First-principles data

cyclo[C(CCH)CHCHCHCHCH]* on Mo(110) by RPBE//rev-vdW-DF2 (remark: the same calculation in rev-vdW-DF2 missed its lab check on binding energies) → harmonic Gibbs free energy of adsorption at 10 Pa and 200 °C -2.10 eV, harmonic Gibbs free energy of adsorption at 10 Pa and 300 °C -1.78 eV, harmonic Gibbs free energy of adsorption at 10 Pa and 400 °C -1.47 eV
Ru(0001) with adsorbed RuCl₃ by rev-vdW-DF2 (remark: this method missed its lab check on binding energies; some starts fell apart, so it may be short-lived) → harmonic Gibbs free energy of adsorption at 10 Pa and 200 °C -3.87 eV, harmonic Gibbs free energy of adsorption at 10 Pa and 300 °C -3.58 eV, harmonic Gibbs free energy of adsorption at 10 Pa and 400 °C -3.31 eV
SiI₃N(CH₃)₂ bound to the silicon-terminated (10-11) face of hexagonal-phase MoSi₂ by rev-vdW-DF2 (remark: this method missed its lab check on binding energies) → harmonic Gibbs free energy of adsorption at 10 Pa and 200 °C 0.60 eV, harmonic Gibbs free energy of adsorption at 10 Pa and 300 °C 0.90 eV, harmonic Gibbs free energy of adsorption at 10 Pa and 400 °C 1.18 eV